First-principles data

| compound | system | functional | remark | quadrupole coupling C_Q of ¹⁷O [MHz] |
|---|---|---|---|---|
| amorphous form of InGaZnO4 | O atom (bonded to 2 In, 1 Ga and 1 Zn; 3.19 Å from the defect) at an O vacancy holding one H (charge -1; as H on metal; the missing O was bonded to 3 In and 1 Zn; nearest metals Zn at 1.5 Å, Zn at 1.7 Å, Zn at 1.8 Å, Zn at 2.4 Å and Zn at 3.2 Å) | LAK on r2SCAN geometries | such values missed their lab check; a learned potential made the glass; metals trap two of the electrons, and in HSE06 such forms are almost never as stable as charge +1; includes a lasting rearrangement of the glass | -2.79 |